Task: estimate the PBE result for BeAlVO4 (C2/m).
Answer: ρ_calc 4.00 g/cm³, energy relative to the most stable decomposition products 123 meV atom⁻¹, cohesive energy per atom 6.12 eV/atom and electronic density of states at the Fermi level N(EF) 0.27 per eV per atom

Q: What does Slack's formula on r2SCAN's elastic constants give for Cu1 S1 Tl1 (P4/nmm, No. 129)?
A: The lattice thermal conductivity at 300 K from the Slack model is 0.5 W/mK.

Q: What does HSE06 give for Al1 Be2 Cu1 Se4 (Cmc2₁, No. 36)?
A: The enthalpy of formation is -0.84 eV/atom.

Q: What does r2SCAN give for Bi1 Cl2 F6 K1 (C2/m, No. 12) (without spin polarization)?
A: The ρ_calc is 3.68 g/cm³ and the cohesive energy per atom is 3.02 eV/atom.

Task: estimate the HSE06 result for Ca1 Cd2 In2 P4 (P3̄m1, No. 164).
Answer: theoretical smallest direct gap 0.23 eV

Task: estimate the r2SCAN result for Ca2 Pd4 Zn13 (R3m, No. 160).
Answer: volume per atom 15.8 Å³/atom

Q: What does PBE give for B2 Ir3 Lu1 (P6/mmm, No. 191)?
A: The enthalpy of formation is -0.65 eV/atom.

Q: What does r2SCAN+rVV10 give for Au2 Ca1 F12 (P4̄m2, No. 115)?
A: The enthalpy of formation is -1.66 eV/atom.

Task: estimate the r2SCAN result for BeSi(PO4)2 (C2).
Answer: shear modulus of elasticity 45.3 GPa and Young modulus 83 GPa

Task: estimate the r2SCAN result for ordered Li₂Zr₀.₅Ti₀.₅O₃ (P2/c, No. 13).
Answer: volume per atom 9.3 Å³/atom

Task: estimate the r2SCAN result for O26 Sr12 (P1̄, No. 2).
Answer: net spin moment 0.00 μB per atom

Q: What does PBE give for Heusler GdPd₂Sn?
A: The shear modulus of elasticity is 12.3 GPa and the Young modulus is 35 GPa.